Computed values

- BCl3/GaP(110), clean surface, coverage 0.80 per nm², intact: r2SCAN+rVV10 shortest Cl-Ga bond length between adsorbate and surface 2.59 Å, shortest B-P bond length between adsorbate and surface 2.01 Å, largest change in d(B–Cl) from the free to the adsorbed molecule 0.172 Å